[r2SCAN+rVV10] Na2TmYTe4 [P2/m, no. 10]: effective mass of electrons along the crystallographic b axis = 0.42 m_0, electron mass 3° off the a-axis = 0.43 m_0, electron effective mass at 3° from the normal to the ab plane = 0.68 m_0
[r2SCAN meta-GGA] LiScPu2O8 [Cmmm]: c-axis electron effective mass = 0.96 m_0
[r2SCAN+rVV10] Ba2SrGa2As4 [C2/m, no. 12]: effective mass of electrons along the crystallographic b axis = 0.12 m_0, electron effective mass at 8° from the normal to the ab plane = 0.73 m_0, electron mass 8° off the a-axis = 1.6 m_0
[r2SCAN meta-GGA] CsMgGaF6 [Imma, no. 74]: effective mass of electrons along the crystallographic b axis = 0.53 m_0, electron effective mass along a = 0.56 m_0, c-axis electron effective mass = 0.56 m_0